Computed values

HfRu$_2$Sn (space group Fm$\bar{3}$m, #225) (lattice fixed to that of TiRu$_2$Sn) was studied in PBEsol, where its density of states within about 0.2 eV of the Fermi level equals 0.095 states/eV per atom.
LuSnSbTe$_4$ (space group R3m, #160) was studied in r²SCAN, where its theoretical band gap equals 0.52 eV.